According to PET-MAD-S 1.6 (machine-learned potential), rutile SnO2 in P42/mnm (+1% biaxial strain in the (001) plane) (remark: without LO-TO splitting) has a top zone-centre optical mode of 742 cm⁻¹. In experiments on unstrained SnO2 (rutile, P42/mnm), the highest zone-centre phonon is 782 cm⁻¹ (single crystal, B2g, Raman active).
At the rigid-ion Morse (force field) level, MgZnO2 in Cmmm (remark: without LO-TO splitting) shows a top zone-centre optical mode of 702 cm⁻¹.